First-principles data

Y2Ni3GaGe4 [P-4m2, tetragonal]; r2SCAN; number of electrons in occupied 4p states per Ga atom 2.3; occupied Ga 4p band center relative to the Fermi level -4.85 eV; number of electrons in occupied 4s states per Ge atom 1.3; occupied Ge 4s band center relative to the Fermi level -9.41 eV; number of electrons in occupied 4p states per Ge atom 3.0; occupied Ge 4p band center relative to the Fermi level -3.85 eV